{"formula": "Co3 O8 Ti1", "sg": "No. 14", "xc": "DFT-r2SCAN", "bulk modulus B [GPa]": 241}
{"formula": "PbC2NH8I2Br", "sg": "P1", "xc": "HSE06 with spin-orbit coupling", "fraction of the CBM spin texture along a single axis (HSE06) [%]": 53, "conduction-band-edge spin splitting calculated with HSE06 [meV]": 171, "HSE06+SOC band gap [eV]": 1.08, "fraction of the valence-band-edge spin texture along a single axis (HSE06) [%]": 78, "spin splitting at the top of the valence band with the HSE06 hybrid functional [meV]": 37, "coefficient of the k-linear term in the valence-band-edge spin splitting calculated with HSE06 [eV Å]": 0.87}
{"formula": "Al1 La4 O12 Sc3", "sg": "No. 2", "xc": "DD-RSH-CAM with spin-orbit coupling", "calculated energy by which the lowest direct gap exceeds the band gap with the DD-RSH-CAM functional [eV]": 0.00}
{"formula": "BaLa2Nb2WO12", "sg": "C2/c", "xc": "DFT-r2SCAN", "ρ [g/cm³]": 6.06, "decomposition energy ΔEd (compound minus competing phases) [meV atom⁻¹]": 40, "atomisation energy per atom [eV atom⁻¹]": 6.80}
{"formula": "Nb8 Ni1 P1 Te8", "sg": "No. 89", "xc": "r²SCAN+rVV10", "magnetization M [Bohr magnetons per atom]": 0.00}
{"formula": "MnP-type PdSi", "sg": "Pnma", "xc": "DFT-r2SCAN", "r2SCAN resistivity of a square wire of width 8 nm at 300 K [uOhm cm]": 20.4}
{"formula": "Hf1 Ru1 Te1 Zr1", "sg": "No. 129", "xc": "DFT-r2SCAN", "magnetization M [Bohr magnetons per atom]": 0.00}
{"formula": "Ca1 O2 Zn1", "sg": "No. 166", "xc": "DFT-r2SCAN", "ρ [g/cm³]": 4.94, "atomisation energy per atom [eV atom⁻¹]": 4.63}
{"formula": "(2 1 0)-oriented Ir1 La1 O3 surface", "sg": "No. 62", "xc": "DFT-r2SCAN", "surface formation energy [J m⁻²]": 1.45}
{"formula": "Hf1 O9 Pb3 Sn2", "sg": "No. 147", "xc": "r²SCAN+rVV10", "mean atomic volume [Å³ per atom]": 16.4}
{"formula": "Ag1 Ge2 O12 Sc2 Sr2 V1", "sg": "No. 73", "xc": "TASK", "calculated TASK lowest direct band gap minus fundamental band gap [eV]": 0.03}
{"formula": "Ag1 Au1 Cs4 Ni2 O8", "sg": "No. 8", "case": "temperature: 300", "xc": "Boltzmann equation in the hybrid HSE06", "HSE06-BTE average phonon linewidth normalized by frequency at 300 K [%]": 4.82, "wave-like tunneling fraction of κL at 300 K from the Boltzmann transport equation with HSE06 [%]": 16.95}
{"formula": "Mg2SnGeN4", "sg": "Pmn21", "xc": "DFT-HSE06", "magnetization M [Bohr magnetons per atom]": 0.00}
{"formula": "Ag1 Ba2 Pt2", "sg": "No. 71", "xc": "DFT-r2SCAN", "α²F-weighted log-average phonon energy from r2SCAN [meV]": 7.1, "electron–phonon coupling constant times mean square phonon energy [meV²]": 20}
{"formula": "(2 2 1)-oriented A15 Ta₃Sb surface", "xc": "DFT-PBEsol", "surface formation energy [J m⁻²]": 2.27}
{"formula": "Ba3 O12 Ta4", "sg": "No. 229", "xc": "DFT-r2SCAN", "ρ [g/cm³]": 8.33, "decomposition energy ΔEd (compound minus competing phases) [meV atom⁻¹]": 26, "atomisation energy per atom [eV atom⁻¹]": 7.00, "Fermi-level density of states [per eV per atom]": 0.18}
{"formula": "Al3 Fe2 Li1 Ru6", "sg": "No. 71", "xc": "DFT-r2SCAN", "bulk modulus B [GPa]": 206}
{"formula": "LiZnCr(PO4)2", "sg": "P3", "xc": "r²SCAN+U", "E_form [eV atom⁻¹]": -2.40}
{"formula": "Al1 Ge1 Tc1", "sg": "No. 107", "xc": "DFT-r2SCAN", "E_form [eV atom⁻¹]": -0.46}
{"formula": "Cu2 O7 Y4", "sg": "No. 12", "xc": "r²SCAN+U", "magnetization M [Bohr magnetons per atom]": 0.00}
{"formula": "Fe2CoRh", "sg": "Pmma", "xc": "DFT-r2SCAN", "maximum atomic magnetic moment μ_max [Bohr magnetons]": 3.32, "Js [T]": 2.16, "abs(P(EF)) [%]": 59, "energy of the lowest non-ferromagnetic order relative to the ferromagnetic state [meV per magnetic atom]": 63}
{"formula": "HoCuO3", "sg": "Pnma", "xc": "r²SCAN+U with independent particles and r²SCAN+U's gap, where absorption reaches 1 per μm", "photon energy at which the absorption coefficient reaches 1 μm⁻¹ [eV]": 0.55}
{"formula": "Pt2 Se3", "sg": "No. 166", "xc": "Ziman's formula (on r²SCAN's electron-phonon coupling, with PBEsol's spin-orbit correction)", "d ln ρe-ph/dT at T = 300 K (r2SCAN, SOC-corrected where applicable) [% per K]": 0.354}
{"formula": "Hf3 Ni3 Sb4", "sg": "No. 220", "xc": "DFT-r2SCAN", "remark": "without LO-TO splitting", "highest optical phonon frequency at Γ [cm⁻¹]": 283}